Computed values

Task: estimate the transition-state theory on r2SCAN+rVV10 result for one Br atom on free-standing graphene with a four-atom hole (one C and its three neighbours) (remark: not checked against measurements; bonds of the sheet break open; rough, by a factor of ten or more; no tunnelling).
Answer: base-10 logarithm of the through-sheet barrier-crossing rate in s⁻¹ (from the landing position, 25 °C) -3.4, log10 of the prefactor for crossing the barrier through the sheet in s⁻¹, from where it lands, 25 °C 11.4, base-10 logarithm of the through-sheet barrier-crossing rate in s⁻¹ (from the landing position, 400 °C) 4.9 and log10 of the prefactor for crossing the barrier through the sheet in s⁻¹, from where it lands, 400 °C 11.5